compound & symmetry & case & functional & remark & result \\
\hline
zinc-blende Si0.5Ge0.5 & - & Cr substitutional on Si (Cr_Si), an ordered alloy, charge -1, spin 3/2, about C3v symmetry, nucleus: Cr with 4 Ge at 2.45 to 2.46 Å, part of the defect and with the most spin & DD-PBE0 on HSE06 geometries & transition-metal guests' couplings missed their lab check; may be spin-contaminated; the orbital term is left out, and may be large & ⁵³Cr isotropic hyperfine parameter a 8.84 MHz; b(⁵³Cr) (hyperfine convention A∥ = a_iso + 2b) -3.36 MHz \\
W_1 on Ag(110) & - & - & transition-state theory on r2SCAN+rVV10 & this method missed its lab check on barriers; the adatom is metastable, as it's lower once it enters or rearranges the surface & rate constant k_hop(25 °C) per path, second easiest direction 1.2e-10 s⁻¹; rate constant k_hop(100 °C) per path, second easiest direction 3.7e-06 s⁻¹; rate constant k_hop(250 °C) per path, second easiest direction 0.48 s⁻¹; rate constant k_hop(400 °C) per path, second easiest direction 320 s⁻¹ \\
α-cristobalite SiO2(101) with a single-silanol density of 4.9 × 10^14 cm⁻² & - & etch step (*O)2SiF2 + HF(g) + NH3(g) → (*O)SiF3 + *OH + NH3(g) (HF breaking the Si-O back bond, with NH3 as the proton's relay; once the site has reacted with 1 HF), 1.63 nm² supercell & ωB97M-V//r2SCAN+rVV10 with a CCSD(T) cluster correction & not checked against measurements; a proton is already shared or passed in the adsorbed state & total binding energy of the two co-adsorbed molecules before reaction (negative if bound) -1.33 eV \\
GaAs & - & interstitial W (W_i), charge +3, spin 3/2, about Td symmetry, nucleus: As with 4 Ga at 2.51 to 2.53 Å and 1 W at 2.81 Å, 2.81 Å from the atom with the most spin, mean of 6 alike & HSE06 & the isotropic part lacks core polarization; in a test radical the isotropic part was over 25% off the all-electron value & ⁷⁵As isotropic hfcc 2.49 MHz; ⁷⁵As anisotropic HFCC (A∥ − A_iso)/2 12.2 MHz \\
TaN & P-6m2 & S trapped at a vacancy of N & r2SCAN & not checked against measurements; the small cell strains the interstitial, raising its energy & log10 of the vacancy concentration per host atom required to trap 50% of the S at 100 °C -120.4; log10 of the vacancy concentration per host atom required to trap 50% of the S at 400 °C -66.5; log10 of the vacancy concentration per host atom required to trap 50% of the S at 800 °C -41.6 \\
Si & - & complex of a substitutional Zn dopant and interstitial Cr (Zn_Si–Cr_i), charge +1, spin 3/2, about C3v symmetry, nucleus: Cr with 1 Zn at 2.45 Å and 9 Si at 2.57 to 2.87 Å, part of the defect and with the most spin & PBEsol on HSE06 geometries & transition-metal guests' couplings missed their lab check; may be spin-contaminated; the orbital term is left out, and may be large & ⁵³Cr isotropic hyperfine parameter a 13.7 MHz; b(⁵³Cr) (hyperfine convention A∥ = a_iso + 2b) 2.48 MHz \\
SiH3N(CH3)2* splitting into N(CH3)2* and SiH3* on the (112) facet of tetragonal MoSi2, Si-terminated, with 1.8 C6H6 per nm² preadsorbed & - & supercell area of 1.65 nm² & optB88-vdW//rev-vdW-DF2 & the same calculation in rev-vdW-DF2 missed its lab check on clean surfaces' barriers; an adsorbed state may be short-lived; the barrier may be too high, as the path starts above the reactants' lowest state; the surface itself rearranges & Ea from the adsorbed reactant 1.17 eV \\
the reaction SiH2Cl2* → SiHCl2* + H* on Ni-terminated δ-Ni2Si(100) (axes b < a < c) precovered with 22.9 Ni per nm² & - & 1.05 nm² cell & harmonic transition-state theory on optB88-vdW//rev-vdW-DF2 & the same calculation in rev-vdW-DF2 missed its lab check on clean surfaces' barriers; an adsorbed state may be short-lived; it may split as it lands; the saddle is mainly another motion than the bond's breaking & decadic logarithm of the forward rate coefficient in s⁻¹ at 200 °C 12.0; decadic logarithm of the forward rate coefficient in s⁻¹ at 300 °C 12.1; decadic logarithm of the forward rate coefficient in s⁻¹ at 400 °C 12.1 \\
rhombohedral NbLiO3 & #161 & Fe substitutional on Li (Fe_Li) & HSE06 & less sure for a partly filled d or f shell; a charge may not be stable; the carriers may be the host's own; the host's gap is unsure; this method missed its lab check & transition level (5+/4+) above Ev 0.82 eV; transition level (5+/4+) below Ec 4.31 eV \\
HfN & Fm-3m & La migration by the vacancy mechanism, on Hf's site, paired with a vacancy of Hf, rich limits set by the pure elements or spontaneous vacancies, ignoring other compounds & r2SCAN & this method missed its lab check; diffusion in real samples may be far faster & Ea for diffusion, equilibrium cv, Hf-rich 5.31 eV; Ea for diffusion, equilibrium cv, N-rich 4.43 eV \\
perovskite cell of 8 CaTiO3 units with co-substitution of 1 Ca by Na and 1 Ti by Ta & - & one SQS supercell relaxed to zero stress, P1 symmetry & r2SCAN+rVV10 & not checked against measurements & effective CN of Na atoms 7.3; maximum displacement d_max of Na from its ideal site 0.09 angstrom; average bond length at the Ti sites 1.951 angstrom; min. Ti bond length 1.844 angstrom; effective CN of Ti atoms 5.9; maximum displacement d_max of Ti from its ideal site 0.11 angstrom \\
wurtzite BeO & - & Ce substitutional on Be (Ce_Be) & HSE06 & less sure for a partly filled d or f shell; the host's gap may be too narrow; not checked against measurements & double donor level (2+/+) above Ev 2.81 eV; double donor level (2+/+) below Ec 6.75 eV; donor level (+/0) above Ev 7.47 eV; donor level (+/0) below Ec 2.10 eV; acceptor level (0/−) above Ev 8.22 eV; acceptor level (0/−) below Ec 1.35 eV \\